| crystal | symmetry | case | theory | result |
|---|---|---|---|---|
| silicon dioxide | Cc | holes | r²SCAN+SOC | S at carrier concentration 1e+18 cm⁻³ and T = 300 K 736 uV/K; S at carrier concentration 1e+19 cm⁻³ and T = 300 K 538 uV/K; S at carrier concentration 1e+20 cm⁻³ and T = 300 K 342 uV/K; S at carrier concentration 1e+21 cm⁻³ and T = 300 K 154 uV/K |
| Zr₂Pt₂GaBi | I-42d | - | r2SCAN | u_rms of Bi along c at 298 K 0.069 Å; Bi RMS displacement ⊥ c at 298 K 0.067 Å |
| AgCuF3 | P-1 | - | r2SCAN | average on-site IFC (Ag) 50 N/m; average on-site IFC (Cu) 232 N/m; average on-site IFC (F) 92 N/m |
| sulphur | P3₂21 | electron carriers | r²SCAN+SOC | S at carrier concentration 1e+18 cm⁻³ and T = 300 K -578 uV/K; S at carrier concentration 1e+19 cm⁻³ and T = 300 K -381 uV/K; S at carrier concentration 1e+20 cm⁻³ and T = 300 K -194 uV/K; S at carrier concentration 1e+21 cm⁻³ and T = 300 K -51 uV/K |